Crystal & Symmetry & Case & Method & Remark & Result \\
\hline
Au6Ag5Ge & #71 & neutral antisite Ag on the Au sublattice (next to 6 Ag, 4 Au and 2 Ge), 36-atom simulation cell & r2SCAN & - & density of states N(E) averaged over approximately EF ± 0.4 eV 0.290 states/eV per atom \\
TiCu8 & #139 & - & r2SCAN-L & - & density of states N(E) averaged over approximately EF ± 0.4 eV 0.652 states/eV per atom \\
TaVAl6 & #123 & - & SCAN & - & density of states N(E) averaged over approximately EF ± 0.4 eV 0.199 states/eV per atom \\
Ti2Ni & #227 & - & r2SCAN+rVV10 & - & density of states N(E) averaged over approximately EF ± 0.4 eV 1.219 states/eV per atom \\
FeIr3 & #221 & substitutional Cu on the Fe site, site fraction 1/8 & rev-vdW-DF2 & - & density of states N(E) averaged over approximately EF ± 0.4 eV 1.301 states/eV per atom; DOS spin polarization near EF 19.09 %; total magnetization of the cell 17.72 Bohr magnetons; largest on-site spin moment 2.416 Bohr magnetons \\
Co3Ni2Cu5 & #156 & - & HISS & doubtful: the cell isn't fully relaxed & density of states N(E) averaged over approximately EF ± 0.4 eV 0.273 states/eV per atom; DOS spin polarization near EF -18.54 %; largest on-site spin moment 2.142 Bohr magnetons \\
YRh2GaSi & #129 & neutral native Ga interstitial, 30-atom simulation cell & mBEEF & - & density of states N(E) averaged over approximately EF ± 0.4 eV 0.378 states/eV per atom \\
SrPtCuAl5 & #44 & - & vdW-DF3-opt1 & - & density of states N(E) averaged over approximately EF ± 0.4 eV 0.284 states/eV per atom \\
MgScRhPt & F-43m & - & v2-sregTM & doubtful & density of states N(E) averaged over approximately EF ± 0.4 eV 0.397 states/eV per atom \\
MnP-type platinum monosilicide & - & - & BEEF-vdW & - & density of states N(E) averaged over approximately EF ± 0.4 eV 0.255 states/eV per atom \\
Ca2Pt4GaSi3 & #115 & neutral H in an interstitial position, 40-atom simulation cell & r2SCAN & - & density of states N(E) averaged over approximately EF ± 0.4 eV 0.440 states/eV per atom \\
Ag4BiSb & F-43m & neutral Ag-on-Sb antisite, 48-atom cell & r2SCAN & - & density of states N(E) averaged over approximately EF ± 0.4 eV 0.387 states/eV per atom \\
α-elemental tin & - & substitutional Pt dopant, site fraction 1/32 & HSE06 & - & density of states N(E) averaged over approximately EF ± 0.4 eV 0.219 states/eV per atom \\
Pt8Cu & #139 & - & PBEsol & - & density of states N(E) averaged over approximately EF ± 0.4 eV 1.308 states/eV per atom; VRH shear modulus G 86.32 GPa; E_Hill 234.5 GPa; elastic stiffness constant C11 404.1 GPa; elastic stiffness constant C12 190.2 GPa; elastic stiffness constant C13 235.3 GPa \\
Hf2TaS5Te & P3m1 & Cl substituting for S (site 4 of 5), 1 in 20 & r2SCAN & - & density of states N(E) averaged over approximately EF ± 0.4 eV 0.390 states/eV per atom \\
MnFeSi2 & P21 & neutral Mn vacancy, 32-atom cell & HSE06 & - & density of states N(E) averaged over approximately EF ± 0.4 eV 0.268 states/eV per atom; DOS spin polarization near EF -14.12 %; total magnetization of the cell 29.69 Bohr magnetons; largest on-site spin moment 2.966 Bohr magnetons \\
Ca4Au3Sb & #139 & - & PBEsol & - & density of states N(E) averaged over approximately EF ± 0.4 eV 0.455 states/eV per atom \\
LaPd4B & P6/mmm & neutral Pd vacancy (6-fold site), 36-atom cell & OFR2 & - & density of states N(E) averaged over approximately EF ± 0.4 eV 0.397 states/eV per atom \\
MoAl4 & #8 & - & PBEsol & - & density of states N(E) averaged over approximately EF ± 0.4 eV 0.361 states/eV per atom \\
NpSi2 & C2/c & - & LDA & - & density of states N(E) averaged over approximately EF ± 0.4 eV 1.923 states/eV per atom; largest on-site spin moment 3.249 Bohr magnetons \\
WMoCu2Al8 & #149 & substitutional Zn on the Al site (next to 6 Al, 3 Cu and 3 W), site fraction 1/24 & r2SCAN+SOC & - & density of states N(E) averaged over approximately EF ± 0.4 eV 0.521 states/eV per atom \\
BaIr2In9 & P6/mmm & Fe substituting for Ir, 1 in 4 & BLYP & - & density of states N(E) averaged over approximately EF ± 0.4 eV 0.303 states/eV per atom \\
CaPd3Si2 & #44 & substitutional Hf on the Ca site (site 2 of 2), site fraction 1/6 & HSE12s & - & density of states N(E) averaged over approximately EF ± 0.4 eV 0.325 states/eV per atom \\
Ca3Pd2 & #148 & neutral antisite Pd on the Ca sublattice (14-fold site), 30-atom simulation cell & HSE06 & - & density of states N(E) averaged over approximately EF ± 0.4 eV 0.360 states/eV per atom \\